Calculated properties

formula; symmetry; functional; states at the Fermi level [per eV per atom]
Sc4AuZnC2; P-6m2; DFT-r2SCAN; 0.36
Sr5Ga2Sb; I4/mcm; DFT-r2SCAN; 0.39